Simulation summary

HfSi₂ (Cmcm), interstitial nitrogen (Nᵢ); DFT-r2SCAN (remark: not checked against measurements); formation energy relative to the most stable N site in the extreme Hf-rich limit, where a native defect has zero formation energy: 0.41 eV; formation energy relative to the most stable N site in the extreme Si-rich limit, where a native defect has zero formation energy: 0.73 eV; E_f − E_f,min for N sites at mid-range chemical potentials: 0.00 eV
the reaction CH3CH* → CH3C* + H* on N/Ti-terminated TiN(100); RPBE//rev-vdW-DF2 (remark: not checked against measurements); energy change of the surface reaction, each species adsorbed on its own: 0.75 eV
single gas-phase pair of neutral Li and Ba atoms, lowest electronic state found, relative to the separate atoms; scalar-relativistic ωB97M-V (remark: not checked against measurements); two-body interaction energy at 1.4 Å separation: 12.65 eV; two-body interaction energy at 1.5 Å separation: 9.165 eV; two-body interaction energy at 1.6 Å separation: 6.730 eV; two-body interaction energy at 1.8 Å separation: 3.889 eV; two-body interaction energy at 2 Å separation: 2.547 eV; two-body interaction energy at 2.2 Å separation: 1.727 eV
InGaZnO₄ (space group R3m) doped with 1.4×10²¹ cm⁻³ Zr on 11.1% of the In sites, crystal with Ga and Zn in separate layers, periodic array of neutral dopants, at the undoped r2SCAN lattice, no spin-orbit coupling; LAK on r2SCAN geometries (remark: not checked against measurements); relative band velocity at EF (doped/undoped, with the dopant-array band-folding correction): 0.97; unfolded spectral weight at the Fermi level: 96 %; zirconium admixture in the band at the Fermi energy: 1.2 %; contribution of the replaced host atom to the band at the Fermi surface before doping: 2.9 %
clean amorphous InGaZnO₄ surface, etch step *Zn + *OH + HF(g) → *Zn-F + H2O(g) (HF turning OH into H2O, with its F going to Zn; once the site has reacted with 1 HF), 1.16 nm² cell; transition-state theory on HSE06-D3(BJ)//r2SCAN+rVV10 (remark: not checked against measurements; a barrierless path may exist; one patch of a glass that a learned potential made; the products lie above the transition state; the saddle may be that of another motion); log10(rate/s⁻¹) per free site, from the gas at 1 Torr and 25 °C: 0.9; log10(rate/s⁻¹) per free site, from the gas at 1 Torr and 250 °C: 1.5; log10(rate/s⁻¹) per free site, from the gas at 1 Torr and 600 °C: 1.9; log10 of the unimolecular rate constant in s⁻¹ at 25 °C, intermediate to transition state: 7.0; log10 of the unimolecular rate constant in s⁻¹ at 250 °C, intermediate to transition state: 9.4
amorphous SiO2 with 4.1 OH per nm², band of the antisymmetric Si-O stretch of O bonded to two Si (one mode per cell) at the reacting site after the step O-H* + SiPh(OMe)3 → O-SiPh(OMe)2* + MeOH, 1.5 nm² cell; DFT-PBEsol (remark: one small patch, and a learned potential made the glass; the product may have lower forms); mean bond distance of the stretching bonds: 1.652 angstrom
Ag substituting for Mo in free-standing monolayer 2H-MoS₂; DFT-HSE06 (remark: the spin is unsure; such sites, shapes and spins missed their lab check); spin magnetic moment per supercell, charge state -1: 4 Bohr magnetons
antipolar orthorhombic Pbca ZrO₂ with cation fractions of 6.25% yttrium and 6.25% tantalum, clamped to the polar phase's (001) plane at +2% biaxial strain, in its own lowest orientation, one quasi-random Zr28Y2Ta2O64 cell; DFT (LDA) (remark: not checked against measurements); relative energy (polar Pca2_1 film = 0): -20.5 meV per formula unit
the reaction NH3* → NH2* + H* on Ir(111) precovered with 3.1 acac per nm², 1.61 nm² cell, acac: acetylacetonate; rev-vdW-DF2 (remark: this method missed its lab check on clean surfaces' barriers; the layer rearranges into a lower form than its reference; the layer has a lower arrangement that the search missed; the search may have missed a lower arrangement of the layer); Ea,rev (from separately adsorbed products): 0.46 eV
monoclinic HfO₂ (P2₁/c), carbon replacing oxygen paired with carbon replacing oxygen (CO–CO), charge +1, at a 3-fold site of O, C1 symmetry; PBEsol at r2SCAN's lattice; carbon–carbon bond distance in the defect centre: 1.307 angstrom
clean (0001) surface of ruthenium, surface Ru atom (bonded to 9 Ru, and to Si of the adsorbate; level with the adsorbate-free surface's top heavy atom) beside reacted SiCl4 (split into Cl3Si (on Ru) and Cl (on Ru)), coverage 0.99 per nm²; r2SCAN on r2SCAN+rVV10 geometries (remark: other products may be lower); ground-state q_Bader(Ru): -0.31 e; Bader charge of Ru with the core hole (hole charge included): -0.59 e
the gas-phase reaction [Re(CO)5]2 → 2 Re(CO)5; ωB97M-V//PBE0-D3(BJ) (remark: not checked against measurements; the dimer is a loose pair); ΔH_diss(298 K): 246.3 kJ mol⁻¹; ΔrG (298 K, 1 bar): 182 kJ mol⁻¹; ΔrG (500 K, 1 bar): 135 kJ mol⁻¹; ΔrG (700 K, 1 bar): 89 kJ mol⁻¹
AlMe3 adsorbed on β-Si3N4(0001) with 6.0 F and 6.0 NH per nm², coverage 0.67 per nm², intact; r2SCAN+rVV10 (remark: at best metastable, as a reacted form is lower in r2SCAN+rVV10); energy cost of deforming the surface to its adsorbed geometry: 0.06 eV; molecular deformation energy on adsorption: 0.08 eV; interaction term of the adsorption energy, with adsorbate and surface in their deformed geometries: -0.87 eV; nonlocal vdW term of the adsorption energy: -0.31 eV
oxygen vacancy near the a-SiO₂/a-InGaZnO₄ interface (model 2), 6.6 Å into the amorphous InGaZnO4 from interface 1, total charge 0, reaction: the O vacancy + H2 → 2 H on its cations; r2SCAN+rVV10 (remark: one path at one site in one model; not checked against measurements); energy of the reaction-path starting point relative to the neutral site and H₂ at infinite separation: 0.39 eV; apparent activation energy relative to the separated neutral site and gas-phase H₂: 1.53 eV; energy change from the isolated neutral site and gaseous H₂ to the final state: -0.27 eV
2H-MoS₂ (P63/mmc) substitutionally doped with tantalum to 7.7×10²⁰ cm⁻³ (4.17% of the molybdenum sites), bulk layered crystal, periodic array of neutral dopants, at the undoped r2SCAN+rVV10 lattice, no spin-orbit coupling; HSE06 on r2SCAN+rVV10 geometries (remark: not checked against measurements); Fermi level position below the valence band maximum of the undoped host at the same hole concentration with a jellium background: 0.426 eV
dissociative electron capture by gaseous MoO₂Br₂ to give MoO₂Br⁻ and atomic bromine; B2GP-PLYP-D3(BJ)//ωB97X-D3(BJ) (remark: not checked against measurements; a ground state's spin is unsure); thermochemical threshold Eth(0 K): 1.47 eV
dissociative electron ionisation of an isolated PtBr molecule (products: Pt, Br⁺, 2 e⁻); CCSD(T)//ωB97X-D3(BJ) (remark: not checked against measurements; includes a large, rough spin-orbit shift; a ground state's spin is unsure); thermochemical threshold Eth(0 K): 14.51 eV
diamond cubic Si (Fd-3m), Sn on Si's site next to interstitial N, charge 0, spin 1/2, about Cs symmetry, nucleus: Si with 1 N at 1.73 Å and 3 Si at 2.29 to 2.65 Å, with the most spin; DD-PBE0 on HSE06 geometries (remark: sensitive to the k-mesh); local spin population from Voronoi analysis: 0.321 electrons
La substituting for Hf at the 180° domain wall on (010) in ferroelectric orthorhombic (Pca2_1) Hf₀.₅Zr₀.₅O₂, with the tetragonal pattern kept and the polar layers in register, cations ordered in planes that alternate along c, at -2% biaxial strain across the polar axis, charge -1, defect at (0, 0, 0) of the non-polar parent's cell, one defect per 53 Å² of wall; HSE06 on r2SCAN+rVV10 geometries (remark: not checked against measurements; the periodic cell distorts the wall's potential step; a lower state, in which the wall leaves or distant rows reverse, isn't counted; uncorrected for its images' field, which can attract the wall); defect–domain-wall binding energy (positive = attractive): 0.423 eV
O vacancy in the vicinity of the a-InGaZnO₄/a-HfO₂ interface, 0.1 Å into the amorphous InGaZnO4 from interface 2, total charge +1, reaction: H in the O vacancy → the vacancy + H on a nearby anion; DFT-HSE06 (remark: one path at one site in one model; the products have a lower arrangement; not checked against measurements); ETS − EFS: 0.40 eV; ΔE = E_final − E_initial: 0.88 eV
reaction MoH2Cp2* → MoH2(cyclo[CCHCHCHCH])(Cp)* + H* on Mo(110) precovered with 4.6 NH per nm², 1.75 nm² cell; optB88-vdW//rev-vdW-DF2 (remark: the same calculation in rev-vdW-DF2 missed its lab check on clean surfaces' barriers; the clean surface's value is doubtful); ΔETS relative to the clean surface (gas-phase reference for both): 0.90 eV
Al(N(CH3)2)(CH3)2 adsorbed on Al-terminated Al3Ti(110); r2SCAN+rVV10//rev-vdW-DF2 (remark: the same calculation in rev-vdW-DF2 missed its lab check on binding energies; some starts fell apart, so it may be short-lived); Gibbs adsorption energy within the harmonic approximation at 200 °C and 10 Pa: -0.36 eV; Gibbs adsorption energy within the harmonic approximation at 300 °C and 10 Pa: -0.05 eV; Gibbs adsorption energy within the harmonic approximation at 400 °C and 10 Pa: 0.26 eV
amorphous In-Ga-Zn oxide (In:Ga:Zn = 1:3:2), O atom (bonded to 1 In and 2 Ga; 2.94 Å from the defect) at an O vacancy holding two H (charge 0; as two H on metals; the missing O was bonded to 2 In, 1 Ga and 1 Zn; nearest metals In at 1.6 Å, Ga at 1.8 Å, Zn at 2.7 Å, In at 3.3 Å and Ga at 3.8 Å); DFT-r2SCAN (remark: such values missed their lab check; a learned potential made the glass; the structure isn't a minimum in HSE06; includes a lasting rearrangement of the glass); ¹⁷O C_Q: 4.37 MHz; η (EFG): 0.44
Cl⁺ fragment ion production via e⁻ + TiCl₂Br₂ → TiClBr₂ + Cl⁺ + 2e⁻ in the gas phase; r2SCAN-D4//ωB97X-D3(BJ) (remark: not checked against measurements); thermochemical threshold Eth(0 K): 17.19 eV